| compound | space group | case | functional | result |
|---|---|---|---|---|
| Pd3Ni3GeSi2 | P-6 | - | PBE | formation energy from the elements -0.57 eV per atom |
| ordered Ga₀.₅Sc₀.₅N | P-4m2 | using the GaAlN₂ cell parameters | PBEsol | mean NN distance 1.898 Å; average distance from the Sc site to its 4 nearest neighbors 1.972 Å |